Calculated properties

Task: estimate the DFT-r2SCAN result for CaLaRh4In2 (space group P-6m2).
Answer: heat of formation -0.53 eV per atom

Task: estimate the MS0 result for K4TlInCl6 (space group C2/m).
Answer: heat of formation -1.71 eV per atom